Simulation summary

CaNb2Ga4 [I4/mmm] by r²SCAN => real permittivity ε′ at 633 nm 5.9, imaginary part of the dielectric function at 633 nm 16
Cu2SnSeS2 [Cmc21] by r²SCAN => wavelength of the reflectance dip 490 nm, minimum reflectance of the dip 23 %